DFT results

Al(N(CH3)2)Cl2 adsorbed on Al-terminated NiAl(100); r2SCAN+rVV10//rev-vdW-DF2 (remark: the same calculation in rev-vdW-DF2 missed its lab check); E<sub>ad</sub> (negative = bound): -3.28 eV; energy of formation from Al(s), CH<sub>4</sub>(g), NH<sub>3</sub>(g), HCl(g) and H<sub>2</sub>(g): -3.66 eV
adsorbed CH<sub>3</sub>C(CH<sub>2</sub>)CH<sub>3</sub> on θ-CuAl<sub>2</sub>(101) with mixed Al/Cu termination; rev-vdW-DF2 (remark: this method missed its lab check); E<sub>ad</sub> (negative = bound): -0.47 eV; formation energy with CH<sub>4</sub>(g) and H<sub>2</sub>(g) as reference states: 2.83 eV
WF<sub>6</sub> adsorbed on TiN(111) with F occupying all sites of the next N layer, adsorbed without dissociation, 1.08/nm²; r2SCAN+rVV10 (remark: not checked against measurements; an idealized termination); energy of adsorption, negative when adsorption is favorable: -0.44 eV
SiH<sub>2</sub>I<sub>2</sub>/CoSi(100) adsorption system (Co/Si-terminated, precovered with 13.7 Si atoms nm⁻²), simulation cell of 1.17 nm² in the surface plane; optB88-vdW//rev-vdW-DF2 (remark: the same calculation in rev-vdW-DF2 missed its lab check on clean surfaces); E<sub>ad</sub> (negative = bound): -0.71 eV
IrH(CO)<sub>4</sub>* on NH-precovered Ir(111), 5.8 NH nm⁻², simulation cell of 1.03 nm² in the surface plane; rev-vdW-DF2 (remark: this method missed its lab check on clean surfaces; the layer rearranges into a higher form than its reference, and a lower one may exist; an adsorbed state may be short-lived); E<sub>ad</sub> (negative = bound): -2.71 eV
atomic I adsorbed on Ru(0001) precovered with 1.3 ethylbenzene per nm², 1.59 nm² cell, PhEt: ethylbenzene; r2SCAN+rVV10//rev-vdW-DF2 (remark: the same calculation in rev-vdW-DF2 missed its lab check on clean surfaces); E<sub>ad</sub> (negative = bound): -3.74 eV
MoF6 adsorbed on hydroxylated bixbyite In2O3(111), with 3.4 bridging OH per nm², coverage 0.56 per nm², intact; RPBE-D3//r2SCAN+rVV10 (remark: not checked against measurements; at best metastable, as a reacted form is lower in r2SCAN+rVV10; a bond of the surface opens); energy of adsorption, negative when adsorption is favorable: -1.21 eV
adsorbed I atom on the mixed Ni–Si termination of NiSi(111) in the presence of preadsorbed O (13.0 atoms nm⁻²), simulation cell of 1.16 nm² in the surface plane; optB88-vdW//rev-vdW-DF2 (remark: the same calculation in rev-vdW-DF2 missed its lab check on clean surfaces; the surface itself rearranges; the layer rearranges into a lower form than its reference; may include a further rebuilding of the surface); E<sub>ad</sub> (negative = bound): -1.55 eV; adsorption energy relative to that on the clean surface (positive = destabilized): 1.25 eV
Cl adatom on O-precovered, Si-terminated Mo<sub>3</sub>Si(110) (8.9 O/nm²), simulation cell of 1.35 nm² in the surface plane; optB88-vdW//rev-vdW-DF2 (remark: the same calculation in rev-vdW-DF2 missed its lab check on clean surfaces; the surface itself rearranges; the layer has a lower arrangement that the search missed); E<sub>ad</sub> (negative = bound): -3.66 eV
hexafluoroacetylacetone (enol) adsorbed on bare hexagonal La2O3(0001), adsorbed without dissociation, 0.83/nm²; HSE06-D3//r2SCAN+rVV10 (remark: not checked against measurements); energy of adsorption, negative when adsorption is favorable: -2.52 eV
CH<sub>3</sub> adsorbed on Al-terminated γ-TiAl(110) precovered with 8.8 Cl per nm², simulation cell of 1.37 nm² in the surface plane; rev-vdW-DF2 (remark: this method missed its lab check on clean surfaces; the surface itself rearranges; the layer has a lower arrangement that the search missed; the search may have missed a lower arrangement of the layer; may include a further rebuilding of the surface; the layer is metastable); E<sub>ad</sub> (negative = bound): -2.45 eV
AlH3(N(CH3)3) adsorbed on Al-terminated Al3Ta(110) precovered with 5.7 I per nm², simulation cell of 1.4 nm² in the surface plane; rev-vdW-DF2 (remark: this method missed its lab check on clean surfaces; the layer rearranges into a higher form than its reference, and a lower one may exist; an adsorbed state may be short-lived); E<sub>ad</sub> (negative = bound): -1.66 eV
ZrCp(NMe2)3 adsorbed on a free monolayer of WSe2, adsorbed without dissociation, 0.66/nm²; ωB97M-V//r2SCAN+rVV10 (remark: not checked against measurements); energy of adsorption, negative when adsorption is favorable: -0.93 eV
CH<sub>3</sub>OH* on CO-precovered Mo(110), 7.1 CO nm⁻², simulation cell of 1.12 nm² in the surface plane; RPBE//rev-vdW-DF2 (remark: the same calculation in rev-vdW-DF2 missed its lab check on clean surfaces); E<sub>ad</sub> (negative = bound): -0.34 eV; adsorption energy relative to that on the clean surface (positive = destabilized): -0.07 eV
cyclo[C(CHCH3)CHCHCHCH] adsorbed on Al-terminated Ni2Al3(10-11); r2SCAN+rVV10//rev-vdW-DF2 (remark: the same calculation in rev-vdW-DF2 missed its lab check); E<sub>ad</sub> (negative = bound): -3.08 eV; formation energy with CH<sub>4</sub>(g) and H<sub>2</sub>(g) as reference states: 6.27 eV
Hf(NMe2)4 adsorbed on bare diamond(100), with symmetric dimers (2×1), adsorbed without dissociation, 0.99/nm²; r2SCAN+rVV10 (remark: this method missed its lab check; partly dissociated, with a bond stretched by over 18%; at best metastable, as a reacted form is lower in r2SCAN+rVV10); energy of adsorption, negative when adsorption is favorable: -3.31 eV